Simulation summary

According to HLE17, K2SCl6 [C2/m] (remark: doubtful) has a hole conductivity effective mass (directional harmonic mean) of 2.587 mₑ.
According to r2SCAN, RaSrSeTe [#160] has a hole conductivity effective mass (directional harmonic mean) of 0.498 mₑ.
At the PBEsol level, MgHgZn3S5 [#160] shows a hole conductivity effective mass (directional harmonic mean) of 0.453 mₑ.
At the HSE06 level, SrTa2S4O2 [#5] shows a hole conductivity effective mass (directional harmonic mean) of 1.022 mₑ.
At the GAM level, Na2Li3InO4 [#5] shows a hole conductivity effective mass (directional harmonic mean) of 1.731 mₑ.
At the TASK level, CsRb2TeF [#123] shows a hole conductivity effective mass (directional harmonic mean) of 0.847 mₑ.
According to r2SCAN+D4, BaSrAl4O8 [#162] has a hole conductivity effective mass (directional harmonic mean) of 2.323 mₑ.
At the r2SCAN level, K3SH [#221] shows a hole conductivity effective mass (directional harmonic mean) of 1.349 mₑ, a G_Hill of 14.25 GPa, a Hill Young's modulus EH of 34.45 GPa, an elastic tensor component C11 of 49.48 GPa and an elastic tensor component C12 of 4.80 GPa.